First-principles data

Task: estimate the CCSD(T)//ωB97X-D3(BJ) result for the gas-phase dissociation TiMeF3 → TiF3 + CH3 (remark: not checked against measurements).
Answer: dissociation energy at 0 K 2.51 eV

Task: estimate the PBE0-D3(BJ)//ωB97X-D3(BJ) result for the gas-phase dissociation SeH(OEt) → Se(OEt) + H (remark: not checked against measurements).
Answer: dissociation energy at 0 K 2.87 eV

Q: What does ωB97M-V//ωB97X-D3(BJ) give for NiPr2 → CH3CHNCH(CH3)2 + CH3 (gas phase) (parent molecule: diisopropylaminyl radical) (remark: not checked against measurements)?
A: The dissociation energy at 0 K is 0.79 eV.

Q: What does ωB97M-V//ωB97X-D3(BJ) give for the gas-phase dissociation GaMe2(SH) → GaMe(SH) + CH3 (remark: not checked against measurements)?
A: The dissociation energy at 0 K is 3.20 eV.

Q: What does PBE0-D3(BJ)//ωB97X-D3(BJ) give for WO(OH) → WO + OH (gas phase) (remark: not checked against measurements; a ground state's spin is unsure)?
A: The dissociation energy at 0 K is 4.99 eV.

Q: What does B2GP-PLYP-D3(BJ)//ωB97X-D3(BJ) give for the gas-phase dissociation Ru(allyl)Br(CO)2 → Ru(allyl)Br(CO) + CO (remark: not checked against measurements)?
A: The dissociation energy at 0 K is 1.21 eV.

Task: estimate the ωB97M-V//ωB97X-D3(BJ) result for the gas-phase dissociation IrCp(CO)(NH3) → Ir(CO)(NH3) + Cp (remark: not checked against measurements).
Answer: dissociation energy at 0 K 2.93 eV

Q: What does PBE0-D3(BJ)//ωB97X-D3(BJ) give for SiH3(OAc) → SiH3 + OAc (gas phase) (remark: not checked against measurements)?
A: The dissociation energy at 0 K is 4.56 eV.

Q: What does r²SCAN-D4//ωB97X-D3(BJ) give for the gas-phase dissociation CoCp(CO)(PH3) → CoCp(PH3) + CO (remark: not checked against measurements)?
A: The dissociation energy at 0 K is 1.99 eV.

Q: What does CCSD(T)//ωB97X-D3(BJ) give for the gas-phase dissociation YCl3(AsH3) → YCl3 + AsH3 (remark: not checked against measurements)?
A: The dissociation energy at 0 K is 0.73 eV.

Q: What does PBE0-D3(BJ)//ωB97X-D3(BJ) give for Cl atom loss from gaseous GeCl3(OH) to form GeCl2(OH) (remark: not checked against measurements)?
A: The dissociation energy at 0 K is 3.81 eV.

Q: What does CCSD(T)//ωB97X-D3(BJ) give for the gas-phase dissociation InMe(nBu) → In(nBu) + CH3 (remark: not checked against measurements)?
A: The dissociation energy at 0 K is 1.08 eV.